Calculations on the gas-phase reaction As(NMe2)3 → As(NMe2)2 + NMe2 with CCSD(T)//PBE0-D3(BJ) (remark: not checked against measurements) yield a bond-breaking enthalpy at 298 K of 246.2 kJ mol⁻¹.
Calculations on the gas-phase reaction Ti(NMe2)3(acac) → Ti(NMe2)3 + acac (acac: acetylacetonato) with ωB97M-V//PBE0-D3(BJ) (remark: not checked against measurements; unsure, as CCSD(T) disagrees) yield a bond-breaking enthalpy at 298 K of 414.4 kJ mol⁻¹, a Gibbs free energy change of the reaction at 298 K and 1 bar of 351 kJ mol⁻¹, a Gibbs free energy change of the reaction at 500 K and 1 bar of 306 kJ mol⁻¹ and a Gibbs free energy change of the reaction at 700 K and 1 bar of 262 kJ mol⁻¹.